Calculated properties

BiIn₂Mg in P4/mmm, No. 123, Tl atom occupying an In lattice site, on 1 of 16 sublattice sites
functional: TM
remark: doubtful: it includes the strain energy of another functional's geometry
ΔE_sub: 0.04 eV